Within r2SCAN meta-GGA, γ'-MoC (P63/mmc) is found to have a G of 224.3 GPa and a tensile modulus of 558 GPa.

zircon (ZrSiO4) was studied in DFT (PBE), where its G equals 97 GPa and its tensile modulus equals 251 GPa. Experimentally, it has a shear modulus of 109 GPa (zircon, single crystal, 298 K, isotropic average, nonmetamict) and a Young's modulus of 207 GPa (zircon, ceramic, 5-15% porosity).

Within r2SCAN meta-GGA, Pd2CuSn (P4/mmm) is found to have a G of 49 GPa and a tensile modulus of 134 GPa.

Li3Ca3AsP2 (P-62m) was studied in r2SCAN meta-GGA, where its G equals 43 GPa and its tensile modulus equals 101 GPa.

Within r2SCAN meta-GGA, Na5Au4O8F (C2/m) is found to have a G of 33 GPa and a tensile modulus of 85 GPa.

NaMgBi (P4/nmm) was studied in r2SCAN+rVV10, where its G equals 16 GPa and its tensile modulus equals 41 GPa.

LiCaN (P42/mmc) was studied in r2SCAN meta-GGA, where its G equals 41.4 GPa and its tensile modulus equals 104 GPa.

NaBaOs2O6 (P4/mmm) was studied in r2SCAN meta-GGA, where its G equals 86 GPa and its tensile modulus equals 225 GPa.

Within r2SCAN+rVV10, Ca2Cr2Si2C (I4/mmm) is found to have a G of 63 GPa and a tensile modulus of 151 GPa.

Au2InSn3 (Pn-3m) was studied in r2SCAN meta-GGA, where its G equals 13 GPa and its tensile modulus equals 37 GPa.

CsAgHgSe2 (Cmme) was studied in r2SCAN+rVV10, where its G equals 12 GPa and its tensile modulus equals 32 GPa.

TaNiSi (Pnma) was studied in r2SCAN meta-GGA, where its G equals 108 GPa and its tensile modulus equals 281 GPa.

Within r2SCAN meta-GGA, TiCoB3 (Imma) is found to have a G of 223 GPa and a tensile modulus of 529 GPa.

Mg3Ag8Ga5 (I4/mmm) (no spin) was studied in r2SCAN meta-GGA, where its G equals 15 GPa and its tensile modulus equals 42 GPa.

Within DFT (PBE), cubic Laves phase ZrIr2 is found to have a G of 125 GPa and a tensile modulus of 321 GPa.

PbBi2Se4 (R-3m) was studied in r2SCAN+rVV10, where its G equals 22 GPa and its tensile modulus equals 56 GPa.

alpha-LaB3O6 (spin-restricted) was studied in r2SCAN+rVV10, where its G equals 57.7 GPa and its tensile modulus equals 151 GPa.

Within r2SCAN meta-GGA, Ir3B2 (P6_3/mmc) is found to have a G of 83 GPa and a tensile modulus of 229 GPa.

CdSi4P4Cl2 (P-3m1) was studied in r2SCAN+rVV10, where its G equals 24 GPa and its tensile modulus equals 58 GPa.

Within r2SCAN meta-GGA, Hf3Ta3NiGa2 (P-62m) is found to have a G of 78 GPa and a tensile modulus of 202 GPa.

ScNi5 (P6/mmm) was studied in r2SCAN meta-GGA, where its G equals 85.6 GPa and its tensile modulus equals 221 GPa.

Within DFT (PBE), marcasite-type OsP2 (Pnnm) is found to have a G of 156 GPa and a tensile modulus of 375 GPa.

Within DFT (PBE), YCoIrGa2 (P4/nmm) (spin-restricted) is found to have a G of 29 GPa and a tensile modulus of 81 GPa.

Within r2SCAN meta-GGA, Cr3GaC (Pm-3m) is found to have a G of 125.5 GPa and a tensile modulus of 292 GPa.

Mg3Ti2B10 (Cmmm) was studied in DFT (PBE), where its G equals 175 GPa and its tensile modulus equals 399 GPa.

ScFeB4 (Cmmm) (spin-restricted) was studied in DFT (PBE), where its G equals 196 GPa and its tensile modulus equals 459 GPa.

DyMoB3 (P21/m) was studied in DFT (PBE), where its G equals 154 GPa and its tensile modulus equals 367 GPa.

Within r2SCAN meta-GGA, UN (R-3m) is found to have a G of 92 GPa and a tensile modulus of 237 GPa. In experiments on UN (Fm-3m), the Young's modulus is 261.84 GPa (293 K). In experiments on UN (NaCl type, Fm-3m), the shear modulus is 101 GPa.

LuScNiSi2 (C2/m) was studied in r2SCAN meta-GGA, where its G equals 73.9 GPa and its tensile modulus equals 184 GPa.

WRu8Pt (Amm2) was studied in r2SCAN meta-GGA, where its G equals 190 GPa and its tensile modulus equals 479 GPa.

W4NiB4H (Immm) was studied in r2SCAN meta-GGA, where its G equals 175 GPa and its tensile modulus equals 447 GPa.

RbBeSb (C2/m) was studied in r2SCAN+rVV10, where its G equals 12 GPa and its tensile modulus equals 31 GPa.